According to PBE0-D3(BJ)//ωB97X-D3(BJ), the gas-phase dissociative electron attachment e⁻ + AlMe2(tBu) → AlMe2 + tBu⁻ (remark: not checked against measurements) has a 0 K thermochemical limit for the reaction of 2.97 eV.
At the CCSD(T)//ωB97X-D3(BJ) level, the gas-phase ion-pair formation e⁻ + CF2=CFCH=CH2 → CH2CHCCF2⁺ + F⁻ + e⁻ (parent molecule: 1,1,2-trifluoro-1,3-butadiene) (remark: not checked against measurements) shows a 0 K thermochemical limit for the reaction of 10.13 eV.
At the B2GP-PLYP-D3(BJ)//ωB97X-D3(BJ) level, the gas-phase DEA reaction Si(O)H2 + e⁻ → Si(O)H⁻ + H (remark: not checked against measurements) shows a 0 K thermochemical limit for the reaction of 1.54 eV.
At the PBE0-D3(BJ)//ωB97X-D3(BJ) level, the ionizing electron–WF2(OH) collision producing WF2 + OH⁺ + 2e in the gas phase (remark: not checked against measurements; a ground state's spin is unsure) shows a 0 K thermochemical limit for the reaction of 17.47 eV.
According to B2GP-PLYP-D3(BJ)//ωB97X-D3(BJ), the gas-phase ion-pair formation e⁻ + MoCl(OEt) → MoCl⁻ + OEt⁺ (rearranged) + e⁻ (remark: not checked against measurements; a ground state's spin is unsure) has a 0 K thermochemical limit for the reaction of 8.90 eV.
According to r²SCAN-D4//ωB97X-D3(BJ), the gas-phase dissociative ionization e⁻ + TiCpCl2 → TiCpCl + Cl⁺ + 2 e⁻ (remark: not checked against measurements) has a 0 K thermochemical limit for the reaction of 17.62 eV.
According to ωB97M-V//ωB97X-D3(BJ), the gas-phase dissociative electron attachment e⁻ + V(NMe2)3 → V(NMe2)2 + NMe2⁻ (remark: not checked against measurements) has a 0 K thermochemical limit for the reaction of 2.57 eV.
According to ωB97M-V//ωB97X-D3(BJ), the gas-phase dissociative ionization e⁻ + IrCp(C2H4)(CO) → IrCp(CO)⁺ + C2H4 + 2 e⁻ (remark: not checked against measurements) has a 0 K thermochemical limit for the reaction of 9.46 eV.
At the PBE0-D3(BJ)//ωB97X-D3(BJ) level, electron-impact ion-pair formation from gas-phase TeOF3 giving TeF3⁺ and O⁻ (remark: not checked against measurements) shows a 0 K thermochemical limit for the reaction of 10.08 eV.
At the B2GP-PLYP-D3(BJ)//ωB97X-D3(BJ) level, the gas-phase dissociative electron attachment e⁻ + MoCpMe → MoMe⁻ + Cp (remark: not checked against measurements; spin-contaminated) shows a 0 K thermochemical limit for the reaction of 3.09 eV.
At the B2GP-PLYP-D3(BJ)//ωB97X-D3(BJ) level, dissociative ionization of gas-phase CCl2I2 by electron impact to give CCl2I⁺ + I + 2e⁻ (remark: this method's mean absolute error is over its lab check's limit) shows a 0 K thermochemical limit for the reaction of 9.37 eV.
According to B2GP-PLYP-D3(BJ)//ωB97X-D3(BJ), the gas-phase dissociative electron attachment e⁻ + Se(NMe2) → Se + NMe2⁻ (remark: not checked against measurements) has a 0 K thermochemical limit for the reaction of 2.03 eV.
At the r²SCAN-D4//ωB97X-D3(BJ) level, the gas-phase dissociative ionization e⁻ + SbO2Cl → SbOCl⁺ + O + 2 e⁻ (remark: not checked against measurements) shows a 0 K thermochemical limit for the reaction of 12.22 eV.
According to B2GP-PLYP-D3(BJ)//ωB97X-D3(BJ), the gas-phase dissociative electron attachment e⁻ + GaH(OH2) → GaH⁻ + H2O (remark: not checked against measurements) has a 0 K thermochemical limit for the reaction of 0.19 eV.
According to B2GP-PLYP-D3(BJ)//ωB97X-D3(BJ), the gas-phase dissociative ionization e⁻ + Pd(acac)2 → Pd(acac) + acac⁺ (rearranged) + 2 e⁻ (acac: acetylacetonato) (remark: not checked against measurements) has a 0 K thermochemical limit for the reaction of 11.92 eV.
According to B2GP-PLYP-D3(BJ)//ωB97X-D3(BJ), the gas-phase dissociative electron attachment e⁻ + ZnCl(Me-amd) → Zn(Me-amd) + Cl⁻ (Me-amd: N,N'-dimethylacetamidinato) (remark: not checked against measurements) has a 0 K thermochemical limit for the reaction of 1.11 eV.
At the r²SCAN-D4//ωB97X-D3(BJ) level, the gas-phase ion-pair formation e⁻ + GeCl2(OMe2) → GeCl2⁻ + Me2O⁺ + e⁻ (remark: not checked against measurements) shows a 0 K thermochemical limit for the reaction of 8.62 eV.
At the B2GP-PLYP-D3(BJ)//ωB97X-D3(BJ) level, the gas-phase dissociative electron attachment e⁻ + Sb(vinyl)Cl2 → SbCl2 + C2H3⁻ (remark: not checked against measurements) shows a 0 K thermochemical limit for the reaction of 2.23 eV.
According to B2GP-PLYP-D3(BJ)//ωB97X-D3(BJ), the gas-phase dissociative electron attachment e⁻ + Ir(thd)(CO) → Ir(thd)⁻ + CO (thd: 2,2,6,6-tetramethyl-3,5-heptanedionato) (remark: not checked against measurements; a ground state's spin is unsure; spin-contaminated) has a 0 K thermochemical limit for the reaction of 2.68 eV.
At the PBE0-D3(BJ)//ωB97X-D3(BJ) level, the gas-phase dissociative ionization e⁻ + Me2SO2 → CH3SO2⁺ + CH3 + 2 e⁻ (parent molecule: dimethyl sulfone) (remark: not checked against measurements) shows a 0 K thermochemical limit for the reaction of 11.78 eV.
At the CCSD(T)//ωB97X-D3(BJ) level, the gas-phase dissociative ionization e⁻ + HCOOMe → CH3OCO + H⁺ + 2 e⁻ (parent molecule: methyl formate) shows a 0 K thermochemical limit for the reaction of 17.82 eV.
According to PBE0-D3(BJ)//ωB97X-D3(BJ), the gas-phase dissociative ionization e⁻ + Ti(NEt2)2 → Ti(NEt2)⁺ (rearranged) + NEt2 + 2 e⁻ (remark: not checked against measurements) has a 0 K thermochemical limit for the reaction of 8.96 eV.
According to ωB97M-V//ωB97X-D3(BJ), the gas-phase dissociative ionization e⁻ + InBr3(OMe2) → InBr2(OMe2)⁺ + Br + 2 e⁻ (remark: not checked against measurements) has a 0 K thermochemical limit for the reaction of 10.12 eV.
According to CCSD(T)//ωB97X-D3(BJ), the gas-phase dissociative ionization e⁻ + OSiMe3 → SiMe3⁺ + O + 2 e⁻ (parent molecule: trimethylsiloxyl radical) (remark: not checked against measurements) has a 0 K thermochemical limit for the reaction of 11.16 eV.
According to CCSD(T)//ωB97X-D3(BJ), the gas-phase dissociative ionization e⁻ + MnBr(CO) → MnBr + CO⁺ + 2 e⁻ (remark: not checked against measurements; spin-contaminated) has a 0 K thermochemical limit for the reaction of 14.38 eV.
According to PBE0-D3(BJ)//ωB97X-D3(BJ), the gas-phase DEA reaction SiH2(NH2)2 + e⁻ → SiH(NH2)2⁻ + H (remark: not checked against measurements) has a 0 K thermochemical limit for the reaction of 3.07 eV.
At the B2GP-PLYP-D3(BJ)//ωB97X-D3(BJ) level, the gas-phase dissociative ionization e⁻ + Ge(O)Me → GeMe⁺ + O + 2 e⁻ (remark: not checked against measurements) shows a 0 K thermochemical limit for the reaction of 11.59 eV.
According to r²SCAN-D4//ωB97X-D3(BJ), the gas-phase dissociative ionization e⁻ + W(CO)2(NO) → W(CO)2⁺ + NO + 2 e⁻ (remark: not checked against measurements; a ground state's spin is unsure) has a 0 K thermochemical limit for the reaction of 11.16 eV.
According to r²SCAN-D4//ωB97X-D3(BJ), the gas-phase dissociative ionization e⁻ + FeCpH(CO) → FeH(CO)⁺ + Cp + 2 e⁻ (remark: not checked against measurements) has a 0 K thermochemical limit for the reaction of 11.63 eV.
At the PBE0-D3(BJ)//ωB97X-D3(BJ) level, the gas-phase dissociative ionization e⁻ + AsH2Br → AsH2⁺ + Br + 2 e⁻ (remark: not checked against measurements) shows a 0 K thermochemical limit for the reaction of 12.13 eV.
At the ωB97M-V//ωB97X-D3(BJ) level, the gas-phase dissociative electron attachment e⁻ + CHF=CH → CHF + CH⁻ (parent molecule: 2-fluorovinyl radical) (remark: not checked against measurements) shows a 0 K thermochemical limit for the reaction of 5.07 eV.
According to r²SCAN-D4//ωB97X-D3(BJ), the HfCl3⁺ + NiPr2 + 2e⁻ channel in electron ionization of gas-phase HfCl3(NiPr2) (remark: not checked against measurements) has a 0 K thermochemical limit for the reaction of 11.87 eV.